4H-SiC [P63mc], Ge on Si's site next to O on C's site, 4H polytype, charge +1, spin 1/2, on the hexagonal site of C and the quasi-cubic site of Si, about Cs symmetry, nucleus: Si with 4 C at 1.87 to 1.89 Å, 2.96 Å from the atom with the most spin, mean of 2 alike by HSE06 hybrid DFT (remark: the isotropic part lacks core polarization) => A_iso(²⁹Si) -33.5 MHz, anisotropic part b of the silicon-29 hyperfine interaction (where A∥ = a + 2b) -1.84 MHz